{"formula": "the aqueous oxidation of the Si-Si bond of Si(SiH3)(OH)2-SiH3 (a cluster model of silicon) by HO2⁻", "case": "no further explicit waters, etchant at 1 mol/L, multistep oxidation", "xc": "ωB97M-V/C-PCM//B3LYP-D4", "remark": "this method missed its lab check; the change with temperature is unreliable; with so few waters the barrier may be far off", "base-10 logarithm of the per-bond Eyring rate in s⁻¹ at 80 °C and an etchant concentration of 1 mol L⁻¹": 9.2}
{"formula": "a 2-atom Ir cluster on hydroxylated monoclinic HfO2(-111), with 2.3 terminal OH and 2.3 bridging OH per nm²", "case": "lowest form found, including any reaction with the surface", "xc": "DFT (PBEsol)", "remark": "the same calculation in r2SCAN+rVV10 missed its lab check; it reacts with the surface, and a lower structure may well be missing", "E_b = [n E_adatom/slab − E_cluster/slab − (n − 1) E_slab]/n [eV]": 0.50}